DFT results

At the HSE06 level, Zr2As in I4/mmm, #139 (on the lattice of Ti2As) shows a calculated band gap of 0.00 eV.
According to PBEsol, In2BiSbSe4 in P2/m, #10 has a calculated band gap of 0.00 eV.
According to WC, wurtzite zinc sulphide (-1.2% uniaxial strain along [11-20]) has a calculated band gap of 2.01 eV. Experiment gives unstrained ZnS (2H, P63mc) a band gap of 3.91 eV (2 K, gap at Gamma).
According to HISS+SOC, CaAgZn2 in R-3m, #166 has a calculated band gap of 0.00 eV.
At the HSE06 level, CsRbCaH4 in I4mm, #107 (+4.5% shear strain between [100] and [001]) shows a calculated band gap of 4.11 eV.
According to evGW0@PBEsol, Zn2SeTe in R3m, #160 has a calculated band gap of 1.56 eV. When ZnSe0.5Te0.5 (alloy, F-43m) is measured, the band gap is 2.12 eV.
At the HSE06 level, hexagonal-diamond germanium in P6_3/mmc, #194 shows a calculated band gap of 0.32 eV.
According to LDA, Ba2MgSe3 in Immm, #71 has a calculated band gap of 1.76 eV.